Simulation summary

cubic RuSeTe (space group P2_13, cubic), (001)-oriented surface, 9.2 Å film by PBEsol → electron affinity (EA) 4.46 eV
Sr2CuO2Br (space group R-3m), (11-20) surface, 8.0 Å film by HSE06 → electron affinity (EA) 1.39 eV